First-principles data

Compound; System; Functional; Remark; Result
Ga-Zn-O in the amorphous phase (Ga:Zn at. ratio 1:1); "Zn atom (bonded to 4 O; 3.34 Å from the defect) at an O vacancy holding one H (charge +1; as H on metal; the missing O was bonded to 2 Ga and 1 Zn; nearest metals Zn at 1.9 Å, Ga at 2.0 Å, Ga at 3.1 Å, Zn at 3.3 Å and Zn at 3.5 Å)"; LAK on r2SCAN geometries; "such values missed their lab check; a learned potential made the glass"; C_Q (e²qQ/h) of ⁶⁷Zn 26.0 MHz
In-Zn-O in the amorphous phase (In:Zn at. ratio 1:3); "Zn atom (bonded to 3 O; to 4 O without the defect; 2.26 Å from the defect) at an O vacancy holding one H (charge -1; as H on metal; the missing O was bonded to 1 In and 3 Zn; nearest metals Zn at 1.5 Å, Zn at 1.9 Å, In at 2.2 Å, Zn at 2.7 Å and Zn at 2.9 Å)"; DFT (r2SCAN); "such values missed their lab check; a learned potential made the glass; it may ionize in a larger cell; metals trap two of the electrons, and in HSE06 such forms are almost never as stable as charge +1"; "C_Q (e²qQ/h) of ⁶⁷Zn 45.1 MHz; electric field gradient asymmetry parameter 0.56"
non-crystalline In–Ga–Zn oxide with [In]:[Ga]:[Zn] = 3:1:1; "Zn atom (bonded to 4 O; 2.86 Å from the defect) at interstitial H (charge -1; as H on metal; nearest metals In at 1.9 Å, In at 2.2 Å, Ga at 2.8 Å, Zn at 2.9 Å and In at 2.9 Å)"; DFT (r2SCAN); "such values missed their lab check; a learned potential made the glass; usually not the lowest form at this charge"; "C_Q (e²qQ/h) of ⁶⁷Zn -16.1 MHz; electric field gradient asymmetry parameter 0.83"
amorphous In-Zn oxide (In:Zn = 1:1); "Zn atom (bonded to 3 O; to 4 O without the defect; 2.32 Å from the defect) at an O vacancy (charge 0; the missing O was bonded to 1 In and 2 Zn; nearest metals Zn at 1.7 Å, In at 1.8 Å, Zn at 2.3 Å, Zn at 3.4 Å and Zn at 3.5 Å)"; LAK on r2SCAN geometries; "such values missed their lab check; a learned potential made the glass; the structure isn't a minimum in HSE06"; C_Q (e²qQ/h) of ⁶⁷Zn 46.0 MHz
In-Zn-O in the amorphous phase (In:Zn at. ratio 1:2); "Zn atom (bonded to 4 O; 3.81 Å from the defect) at an O vacancy holding one H (charge +1; as H on metal; the missing O was bonded to 3 Zn; nearest metals Zn at 1.7 Å, Zn at 1.8 Å, Zn at 2.7 Å, Zn at 2.9 Å and Zn at 3.2 Å)"; LAK on r2SCAN geometries; "such values missed their lab check; a learned potential made the glass; the sign means little, as η is near 1"; C_Q (e²qQ/h) of ⁶⁷Zn 15.2 MHz
non-crystalline In–Ga–Zn oxide with [In]:[Ga]:[Zn] = 2:1:3; "Zn atom (neighbours O at 1.96, 2.04, 2.04 and 2.05 Å; nearest metal In at 3.07 Å; 2.5 Å from the defect) at interstitial H (charge +1; as a hydroxyl; nearest metals Zn at 2.5 Å, Zn at 2.5 Å, Zn at 2.6 Å, In at 2.7 Å and In at 3.2 Å)"; DFT (r2SCAN); "such values missed their lab check; a learned potential made the glass; includes a lasting rearrangement of the glass"; "C_Q (e²qQ/h) of ⁶⁷Zn -15.4 MHz; electric field gradient asymmetry parameter 0.53"
Ga-Zn-O in the amorphous phase (Ga:Zn at. ratio 2:1); "Zn atom (bonded to 5 O; to 6 O without the defect; 3.86 Å from the defect) at an O vacancy (charge +2; the missing O was bonded to 2 Ga and 2 Zn; nearest metals Ga at 2.1 Å, Ga at 2.3 Å, Zn at 2.4 Å, Zn at 2.7 Å and Ga at 3.6 Å)"; DFT (r2SCAN); "such values missed their lab check; a learned potential made the glass"; "C_Q (e²qQ/h) of ⁶⁷Zn 20.6 MHz; electric field gradient asymmetry parameter 0.45"
Ga-Zn-O in the amorphous phase (Ga:Zn at. ratio 5:1); "Zn atom (bonded to 5 O; 3.25 Å from the defect) at interstitial H (charge +1; as a hydroxyl; nearest metals Ga at 2.5 Å, Ga at 2.5 Å, Ga at 2.8 Å, Zn at 3.1 Å and Zn at 3.3 Å)"; DFT (r2SCAN); "such values missed their lab check; a learned potential made the glass"; "C_Q (e²qQ/h) of ⁶⁷Zn 19.4 MHz; electric field gradient asymmetry parameter 0.86"